DFT results

DFT-LDA predicts that ordered In0.5GaAl0.5S3 in #146 (remark: doubtful: it includes the strain energy of another functional's geometry) has an energy of mixing from Ga3AlS6 and In3AlS6 in the R3 structure of 7.637 meV/atom.